Computed values

According to DFT (r2SCAN), TiPtAu2 [Pmmn] has a density of 16.27 g/cm³, an energy above competing phases of 53 meV/atom, a cohesive energy of 4.81 eV/atom and a states at Fermi level of 0.52 per eV per atom.